Calculated properties

## amorphous Si36O75H6 cell representing SiO2 with one OH per six silicon atoms, reaction Si-OH + HBr → Si-Br + H2O of one molecule with one Si-OH bond, at one 1.61 Å bond picked as typical, with the attacked Si bonded to 4 O, and the leaving O to 1 H and 1 Si at an angle of 125° to the bond, at the transition state
r2SCAN+rVV10 results
remark: the glass is a bond-switching model; a higher saddle may lie on the way
Si–O distance (attacked atom to leaving atom): 1.78 Å
internuclear distance r between the attacked silicon and the bromine of the attacking molecule: 2.52 Å
separation of the migrating hydrogen from the molecule-derived bromine: 2.66 Å
distance of the transferred hydrogen atom from the leaving oxygen atom: 0.98 Å

## Zn2SiO4 in the amorphous state, reaction Si-O + NH3 → Si-NH2 + H-O of one molecule with one Si-O bond, at the barrier top, for a typical 1.64 Å bond whose attacked Si has 4 O neighbours and whose leaving O has 1 Si and 2 Zn neighbours at 121° and 125° to the bond
r2SCAN+rVV10 results
remark: a learned potential made the glass; other bonds change too; the highest of 2 saddles; a higher saddle may lie on the way
Si–O distance (attacked atom to leaving atom): 2.81 Å
internuclear distance r between the attacked silicon and the nitrogen of the attacking molecule: 1.77 Å
separation of the migrating hydrogen from the molecule-derived nitrogen: 1.44 Å
distance of the transferred hydrogen atom from the leaving oxygen atom: 1.04 Å